First-principles data

When a free-standing (001) film of 6 cation layers cut from polar orthorhombic (Pca21) Hf0.5Zr0.5O2 (polar axis c, Hf and Zr in alternate planes, 1×2 cell, with 2 × (OH⁻ added on the positive face and H⁺ added on the negative face), doped with 2 Lu for Hf and 1 O vacancy per 53 Å² cell, dopants in the outermost cation layer at the polarization's positive face) is calculated with r2SCAN+rVV10 (remark: not checked against measurements; includes a lasting rearrangement of the host), the mean effective coordination number of Lu is 5.65, the mean bond length of Lu is 2.203 Å, the mean Bader charge of Lu is 2.13 e, the shortest distance from Lu to Lu is 3.63 Å, the shortest distance from Lu to O vacancy is 1.97 Å and the mean change in the bond vectors far from the dopants is 0.01 Å.

We ran DFT-r2SCAN on an In atom (bonded to 5 O; 3.59 Å from the defect) at an O vacancy holding one H (charge -1; as H on metal; the missing O was bonded to 1 In, 1 Ga and 1 Zn; nearest metals Ga at 1.5 Å, Zn at 1.7 Å, In at 2.3 Å, Zn at 3.0 Å and Zn at 3.3 Å) in amorphous InGaZnO4 of low density (5.24 g/cm³) (remark: such values missed their lab check, which had only other elements; a learned potential made the glass; it may ionize in a larger cell; metals trap two of the electrons, and in HSE06 such forms are almost never as stable as charge +1; the sign means little, as η is near 1) and found that its quadrupole coupling C_Q of ¹¹⁵In is -191 MHz and its field-gradient asymmetry η is 0.99.

We ran r2SCAN-D4//ωB97X-D3(BJ) on the gas-phase oxidative addition Pt(CH3)2(cod) + CH3CH2I → Pt(C2H5)(CH3)2(cod)I (cod: 1,5-cyclooctadiene) (remark: the same calculation in ωB97M-V missed its lab check on activation energies; backside and radical paths weren't searched) and found that its activation enthalpy at 298 K (from separated reactants, singlet path) is 144.7 kJ/mol.

When Ga on Al's site next to a vacancy of O in θ-Al2O3 (C2/m) (in its lowest form at each charge) is calculated with DFT-HSE06 (remark: not checked against measurements), the relaxation volume (charge -2, Fermi level at the valence band top) is 9.7 Å³, the relaxation volume (charge -2, Fermi level at the conduction band bottom) is -4.9 Å³, the slope of the formation energy with tensile biaxial strain in the (001) plane (charge -2, Fermi level at the valence band top) is -140 meV/% and the slope of the formation energy with tensile strain under uniaxial stress along [100] (charge -2, Fermi level at the valence band top) is -40 meV/%.

We ran RPBE on r2SCAN geometries on Zn diffusion via vacancies in Ti2N (P42/mnm, no. 136) (substitutional on the Ti site, paired with V_Ti) (remark: the same calculation in r2SCAN missed its lab check) and found that its activation energy of diffusion at a fixed vacancy concentration is 1.82 eV.

We ran CCSD(T)//ωB97X-D3(BJ) on gaseous VCp (name: (cyclopentadienyl)vanadium) (remark: not checked against measurements; a ground state's spin is unsure; this method's vertical and adiabatic electronic energies are in an impossible order, so at least one is poor) and found that its adiabatic electron affinity is 0.31 eV.

When a Mg-on-B substitution in h-BN (P63/mmc, no. 194) (total magnetic moment 1 μB for q = 0 and 0 μB for q = -1) is calculated with HISS (remark: it has rearranged away from the named sites; such values missed their lab check), the relaxation energy (charge 0, from the geometry of charge -1) is 0.75 eV, the Huang Rhys factor (charge 0, from the geometry of charge -1) is 13, the effective phonon energy (charge 0, along the 0/-1 configuration coordinate) is 52 meV, the relaxation energy (charge -1, from the geometry of charge 0) is 0.82 eV, the Huang Rhys factor (charge -1, from the geometry of charge 0) is 13 and the effective phonon energy (charge -1, along the 0/-1 configuration coordinate) is 56 meV.

When an ordered monolayer of the carboxylic acid C12H24O2 (R-COOH → RCOO* + ½ H2, R = undecyl) on bare RuAl(110) (5.32 molecules per nm², 2 per cell) is calculated with BEEF-vdW on rev-vdW-DF2 geometries (remark: this kind of calculation missed its lab check; r2SCAN+rVV10's magnetism here may be an artefact; such changes were mostly too negative), the change in work function on coating is -1.40 eV.